DFT results

DFT-r2SCAN predicts that tetragonal intermetallic Ba2Au7Ga in P-4m2, No. 115 has a barium 5d density of states at the Fermi energy per eV per barium atom of 0.33, a gold 5d density of states at the Fermi energy per eV per gold atom of 0.071, a gallium 4s density of states at the Fermi energy per eV per gallium atom of 0.056 and a gallium 4p density of states at the Fermi energy per eV per gallium atom of 0.75.

DFT-r2SCAN gives tetragonal BaPd4Si2 (barium palladium silicide) in P42/mnm, No. 136 a barium 5d density of states at the Fermi energy per eV per barium atom of 0.64, a palladium 4d density of states at the Fermi energy per eV per palladium atom of 0.41 and a silicon 3p density of states at the Fermi energy per eV per silicon atom of 0.80.

r2SCAN+rVV10 predicts that tetragonal HgAg2GeSe4 in I-42m, No. 121 has a silver 4d density of states at the Fermi energy per eV per silver atom of 0.003, a mercury 5d density of states at the Fermi energy per eV per mercury atom of 0.00, a germanium 4s density of states at the Fermi energy per eV per germanium atom of 0.00, a germanium 4p density of states at the Fermi energy per eV per germanium atom of 0.00 and a selenium 4p density of states at the Fermi energy per eV per selenium atom of 0.005.

DFT-r2SCAN predicts that tetragonal Ba2CoCuN (barium cobalt copper nitride) in P4/mmm, No. 123 has a barium 5d density of states at the Fermi energy per eV per barium atom of 0.65, a cobalt 3d density of states at the Fermi energy per eV per cobalt atom of 0.39, a copper 3d density of states at the Fermi energy per eV per copper atom of 0.040 and a nitrogen 2p density of states at the Fermi energy per eV per nitrogen atom of 0.066.

DFT-r2SCAN predicts that tetragonal LaPt2AlSi (lanthanum platinum aluminum silicide) in P4/nmm, No. 129 has a lanthanum 5d density of states at the Fermi energy per eV per lanthanum atom of 0.82, a lanthanum 4f density of states at the Fermi energy per eV per lanthanum atom of 0.086, a platinum 5d density of states at the Fermi energy per eV per platinum atom of 0.35, an aluminum 3p density of states at the Fermi energy per eV per aluminum atom of 0.59 and a silicon 3p density of states at the Fermi energy per eV per silicon atom of 0.47.

DFT-r2SCAN gives rhombohedral intermetallic Pd6Bi in R-3m, No. 166 a palladium 4d density of states at the Fermi energy per eV per palladium atom of 0.44, a bismuth 6s density of states at the Fermi energy per eV per bismuth atom of 0.056 and a bismuth 6p density of states at the Fermi energy per eV per bismuth atom of 0.30.

DFT-r2SCAN predicts that NbWMn4 in F-43m has a niobium 4d density of states at the Fermi energy per eV per niobium atom of 1.53, a tungsten 5d density of states at the Fermi energy per eV per tungsten atom of 0.86 and a manganese 3d density of states at the Fermi energy per eV per manganese atom of 0.99.

DFT-r2SCAN gives orthorhombic intermetallic V3FeRh4 in Pmc21, No. 26 a vanadium 3d density of states at the Fermi energy per eV per vanadium atom of 0.74, an iron 3d density of states at the Fermi energy per eV per iron atom of 0.22 and a rhodium 4d density of states at the Fermi energy per eV per rhodium atom of 0.25.

r2SCAN+rVV10 predicts that orthorhombic intermetallic CaPdBi2 in Cmcm, No. 63 has a calcium 3d density of states at the Fermi energy per eV per calcium atom of 0.28, a palladium 4d density of states at the Fermi energy per eV per palladium atom of 0.29, a bismuth 6s density of states at the Fermi energy per eV per bismuth atom of 0.053 and a bismuth 6p density of states at the Fermi energy per eV per bismuth atom of 0.50.

DFT-r2SCAN predicts that tetragonal intermetallic SrLaAgZn in P4mm, No. 99 has a strontium 4d density of states at the Fermi energy per eV per strontium atom of 0.75, a lanthanum 5d density of states at the Fermi energy per eV per lanthanum atom of 1.16, a lanthanum 4f density of states at the Fermi energy per eV per lanthanum atom of 0.14, a silver 4d density of states at the Fermi energy per eV per silver atom of 0.046 and a zinc 3d density of states at the Fermi energy per eV per zinc atom of 0.012.

DFT-r2SCAN gives YZr2In in Cmcm an yttrium 4d density of states at the Fermi energy per eV per yttrium atom of 0.74, a zirconium 4d density of states at the Fermi energy per eV per zirconium atom of 0.71, an indium 5s density of states at the Fermi energy per eV per indium atom of 0.019 and an indium 5p density of states at the Fermi energy per eV per indium atom of 0.54.

DFT-r2SCAN gives orthorhombic MnCoP2 (manganese cobalt phosphide) in Pmn21, No. 31 a manganese 3d density of states at the Fermi energy per eV per manganese atom of 1.29, a cobalt 3d density of states at the Fermi energy per eV per cobalt atom of 0.72 and a phosphorus 3p density of states at the Fermi energy per eV per phosphorus atom of 0.12.

DFT-r2SCAN predicts that rhombohedral BaTi4S8 (barium titanium sulfide) in R-3m, No. 166 has a barium 5d density of states at the Fermi energy per eV per barium atom of 0.091, a titanium 3d density of states at the Fermi energy per eV per titanium atom of 1.20 and a sulfur 3p density of states at the Fermi energy per eV per sulfur atom of 0.10.

DFT-r2SCAN gives tetragonal ordered Ba1.5Sr0.5AmIrO6 in P-4, No. 81 a barium 5d density of states at the Fermi energy per eV per barium atom of 0.032, a strontium 4d density of states at the Fermi energy per eV per strontium atom of 0.025, an americium 6d density of states at the Fermi energy per eV per americium atom of 0.039, an americium 5f density of states at the Fermi energy per eV per americium atom of 0.79, an iridium 5d density of states at the Fermi energy per eV per iridium atom of 1.03 and an oxygen 2p density of states at the Fermi energy per eV per oxygen atom of 0.14.

r2SCAN+rVV10 predicts that MnGaCr2Te6 in R3 has a manganese 3d density of states at the Fermi energy per eV per manganese atom of 0.20, a gallium 4s density of states at the Fermi energy per eV per gallium atom of 0.019, a gallium 4p density of states at the Fermi energy per eV per gallium atom of 0.051, a chromium 3d density of states at the Fermi energy per eV per chromium atom of 0.21, a tellurium 5s density of states at the Fermi energy per eV per tellurium atom of 0.014 and a tellurium 5p density of states at the Fermi energy per eV per tellurium atom of 0.23.

DFT-r2SCAN gives Sr2CuIn3 in Fmmm a strontium 4d density of states at the Fermi energy per eV per strontium atom of 0.46, a copper 3d density of states at the Fermi energy per eV per copper atom of 0.13, an indium 5s density of states at the Fermi energy per eV per indium atom of 0.021 and an indium 5p density of states at the Fermi energy per eV per indium atom of 0.59.

DFT-r2SCAN gives hexagonal ScZr2B6 (scandium zirconium boride) in P6/mmm, No. 191 a scandium 3d density of states at the Fermi energy per eV per scandium atom of 0.36, a zirconium 4d density of states at the Fermi energy per eV per zirconium atom of 0.35 and a boron 2p density of states at the Fermi energy per eV per boron atom of 0.064.

DFT-r2SCAN gives rhombohedral intermetallic Sc4PdAg2Ga in R-3m, No. 166 a scandium 3d density of states at the Fermi energy per eV per scandium atom of 0.97, a palladium 4d density of states at the Fermi energy per eV per palladium atom of 0.15, a silver 4d density of states at the Fermi energy per eV per silver atom of 0.085, a gallium 4s density of states at the Fermi energy per eV per gallium atom of 0.017 and a gallium 4p density of states at the Fermi energy per eV per gallium atom of 0.39.

DFT-r2SCAN predicts that Y2Au4AlSi3 in P-4m2 has an yttrium 4d density of states at the Fermi energy per eV per yttrium atom of 0.36, a gold 5d density of states at the Fermi energy per eV per gold atom of 0.072, an aluminum 3p density of states at the Fermi energy per eV per aluminum atom of 0.22 and a silicon 3p density of states at the Fermi energy per eV per silicon atom of 0.24.

DFT-r2SCAN predicts that monoclinic intermetallic V2Pd6Pt in C2/m, No. 12 has a vanadium 3d density of states at the Fermi energy per eV per vanadium atom of 1.63, a palladium 4d density of states at the Fermi energy per eV per palladium atom of 0.53 and a platinum 5d density of states at the Fermi energy per eV per platinum atom of 0.57.

DFT-r2SCAN predicts that Ba2Rh2In in C2/c has a barium 5d density of states at the Fermi energy per eV per barium atom of 0.31, a rhodium 4d density of states at the Fermi energy per eV per rhodium atom of 0.42, an indium 5s density of states at the Fermi energy per eV per indium atom of 0.046 and an indium 5p density of states at the Fermi energy per eV per indium atom of 0.56.

DFT-r2SCAN gives orthorhombic V12Sn3P (vanadium tin phosphide) in Pmmm, No. 47 a vanadium 3d density of states at the Fermi energy per eV per vanadium atom of 0.92, a tin 5s density of states at the Fermi energy per eV per tin atom of 0.010, a tin 5p density of states at the Fermi energy per eV per tin atom of 0.11 and a phosphorus 3p density of states at the Fermi energy per eV per phosphorus atom of 0.065.

DFT-r2SCAN gives cubic intermetallic Cu5Sn in F-43m, No. 216 a copper 3d density of states at the Fermi energy per eV per copper atom of 0.14, a tin 5s density of states at the Fermi energy per eV per tin atom of 0.073 and a tin 5p density of states at the Fermi energy per eV per tin atom of 0.81.

DFT-r2SCAN gives tetragonal intermetallic Cu2Ag7 in I4/mmm, No. 139 a copper 3d density of states at the Fermi energy per eV per copper atom of 0.079 and a silver 4d density of states at the Fermi energy per eV per silver atom of 0.040.